Calculated properties

We ran HSE06 + SOC on As substituting for Si on the film side of the interface between Si and amorphous Ti0.50Si0.50 (sample 6, site 10, coordinated by 4 Ti and 4 Si) and found that its segregation energy relative to the bulk is -0.57 eV and its electron Schottky barrier shift Δφ_Bn is -0.03 eV.
We ran r²SCAN (VASP, relaxed) on As in a void of the film (site 3, with 3 Ti, 2 Ge and 2 Si as neighbours) at a contact of amorphous Ti0.50(Si,Ge)0.50 on Si0.5Ge0.5, sample 17 and found that its segregation energy relative to the bulk is -0.72 eV, its electron Schottky barrier shift Δφ_Bn is 0.129 eV and its volume increase due to the dopant is 16.2 Å³.
We ran r²SCAN (VASP, unrelaxed, k points: 2) on Ga for Si in the film (site 5, with 6 Ti and 3 Si as neighbours) at a contact of amorphous Ti0.50Si0.50 on Si, sample 2 and found that its segregation energy relative to the bulk is -0.29 eV and its electron Schottky barrier shift Δφ_Bn is 0.012 eV.
We ran r²SCAN (VASP, relaxed, k points: 4) on P substituting for Si on the film side of the interface between Si and amorphous Ti0.50Si0.50 (sample 1, site 9, coordinated by 6 Ti and 3 Si) and found that its segregation energy relative to the bulk is -0.97 eV, its electron Schottky barrier shift Δφ_Bn is 0.024 eV and its volume increase due to the dopant is 0.532 Å³.
We ran HSE06 (VASP, unrelaxed, spin: True) on the Al_Si defect coordinated to 1 Ti and 4 Si at site 1 in plane 1 of Si/a-Ti0.50Si0.50 junction sample 23 and found that its segregation energy relative to the bulk is -1.19 eV and its electron Schottky barrier shift Δφ_Bn is 0.088 eV.
We ran HSE06 + SOC on C substituting for Si on the film side of the interface between Si and amorphous Ti0.50Si0.50 (sample 17, site 10, coordinated by 6 Ti and 1 Si) and found that its segregation energy relative to the bulk is -0.85 eV and its electron Schottky barrier shift Δφ_Bn is 0.024 eV.
When B in a void of the film (site 2, with 1 Ti as neighbours) at a contact of amorphous Ti0.33(Si,Ge)0.67 on Si0.5Ge0.5, sample 4 is calculated with r²SCAN (our DFT code, unrelaxed), the segregation energy relative to the bulk is -0.2 eV and the electron Schottky barrier shift Δφ_Bn is 0.017 eV.
We ran r²SCAN (VASP, relaxed) on the P impurity occupying Si site 3 in atomic plane 2 of an amorphous Ti0.62(Si,Ge)0.38 contact to Si0.5Ge0.5 (sample 2, neighbouring atoms: 1 Ti, 2 Ge and 2 Si) and found that its segregation energy relative to the bulk is -0.65 eV, its electron Schottky barrier shift Δφ_Bn is -0.170 eV and its volume increase due to the dopant is 6.84 Å³.
When S substituting for Si on the film side of the interface between Si and amorphous Ti0.50Si0.50 (sample 1, site 1, coordinated by 4 Ti and 1 Si) is calculated with HSE06 + SOC, the segregation energy relative to the bulk is -2.76 eV and the electron Schottky barrier shift Δφ_Bn is 0.05 eV.
When substitutional Al on Ge site 4 of plane 4, with 2 Ge and 2 Si nearest neighbors, in sample 2 of an amorphous Ti0.62(Si,Ge)0.38 contact to Si0.5Ge0.5 is calculated with HSE06 + SOC, the segregation energy relative to the bulk is -0.46 eV and the electron Schottky barrier shift Δφ_Bn is 0.580 eV.
When Sb for Ge in plane 4 (site 3, with 1 Ge and 3 Si as neighbours) at a contact of amorphous Ti0.50(Si,Ge)0.50 on Si0.5Ge0.5, sample 6 is calculated with r²SCAN (VASP, relaxed, k points: 4, spin orbit: False), the segregation energy relative to the bulk is -0.52 eV, the electron Schottky barrier shift Δφ_Bn is -0.596 eV and the volume increase due to the dopant is 7.66 Å³.
We ran r²SCAN (our DFT code, on VASP's structure, cells: 2) on a-Co0.50Si0.50/Si (contact sample 2, dopant: As_Si, plane 4, site 2, NN: 4 Si) and found that its segregation energy relative to the bulk is -0.74 eV and its electron Schottky barrier shift Δφ_Bn is -0.810 eV.
We ran r²SCAN (our DFT code, on VASP's structure) on substitutional C on Si site 2 (2 Ge and 2 Si neighbors) in layer 3 of the a-Ti0.62(Si,Ge)0.38/Si0.5Ge0.5 interface (sample 1) and found that its segregation energy relative to the bulk is -0.2 eV and its electron Schottky barrier shift Δφ_Bn is 0.014 eV.
We ran r²SCAN (our DFT code, unrelaxed, k points: 2) on a-Ti0.50Si0.50/Si (contact sample 26, dopant: B_Si, plane 3, site 2, NN: 4 Si) and found that its segregation energy relative to the bulk is -0.96 eV and its electron Schottky barrier shift Δφ_Bn is 0.303 eV.
We ran HSE06 + SOC on a-Ti0.50Ge0.50/Ge (contact sample 1, dopant: Sb_Ge, plane 5, site 1, NN: 4 Ge) and found that its segregation energy relative to the bulk is -0.37 eV and its electron Schottky barrier shift Δφ_Bn is -0.861 eV.
We ran r²SCAN (VASP, unrelaxed, k points: 4, spin orbit: False) on Sb for Si in plane 3 (site 3, with 4 Si as neighbours) at a contact of amorphous Ni0.50Si0.50 on Si, sample 4 and found that its segregation energy relative to the bulk is -0.72 eV and its electron Schottky barrier shift Δφ_Bn is -0.782 eV.
We ran r²SCAN (our DFT code, on VASP's structure, k points: 4) on substitutional Se on Si site 2 (1 Ge and 3 Si neighbors) in layer 3 of the a-Ti0.33(Si,Ge)0.67/Si0.5Ge0.5 interface (sample 4) and found that its segregation energy relative to the bulk is -1.00 eV and its electron Schottky barrier shift Δφ_Bn is -0.160 eV.
When Sb for Si in plane 2 (site 4, with 3 Ti and 2 Si as neighbours) at a contact of amorphous Ti0.50Si0.50 on Si, sample 11 is calculated with HSE06 (our DFT code, unrelaxed, k points: 2, spin orbit: False), the segregation energy relative to the bulk is -1.97 eV and the electron Schottky barrier shift Δφ_Bn is -0.127 eV.
We ran r²SCAN (VASP, relaxed, k points: 4) on substitutional Ga on Si site 1 (2 Ge and 2 Si neighbors) in layer 3 of the a-Ti0.50(Si,Ge)0.50/Si0.5Ge0.5 interface (sample 3) and found that its segregation energy relative to the bulk is -0.38 eV, its electron Schottky barrier shift Δφ_Bn is 0.235 eV and its volume increase due to the dopant is -2.86 Å³.
When P for Si in plane 3 (site 1, with 4 Si as neighbours) at a contact of amorphous Pt0.50Si0.50 on Si, sample 3 is calculated with r²SCAN (our DFT code, on VASP's structure, k points: 4, spin orbit: False), the segregation energy relative to the bulk is -0.94 eV and the electron Schottky barrier shift Δφ_Bn is -0.614 eV.
When a-Ti0.50Si0.50/Si (contact sample 8, dopant: In_Si, plane 5, site 3, NN: 4 Si) is calculated with HSE06 + SOC, the segregation energy relative to the bulk is -0.35 eV and the electron Schottky barrier shift Δφ_Bn is 0.785 eV.
When a-Ti0.50Si0.50/Si (contact sample 11, dopant: Sn_Si, plane 3, site 1, NN: 4 Si) is calculated with r²SCAN (VASP, unrelaxed, k points: 4, spin orbit: False), the segregation energy relative to the bulk is 0.12 eV and the electron Schottky barrier shift Δφ_Bn is -0.024 eV.
We ran r²SCAN (VASP, unrelaxed, k points: 2, spin: False) on the B_Si defect coordinated to 3 Co and 2 Si at site 3 in plane 1 of Si/a-Co0.50Si0.50 junction sample 4 and found that its segregation energy relative to the bulk is -0.45 eV and its electron Schottky barrier shift Δφ_Bn is 0.120 eV.
When P for Si in plane 1 (site 3, with 2 Ni and 2 Si as neighbours) at a contact of amorphous Ni0.50Si0.50 on Si, sample 2 is calculated with HSE06 + SOC, the segregation energy relative to the bulk is -0.78 eV and the electron Schottky barrier shift Δφ_Bn is -0.153 eV.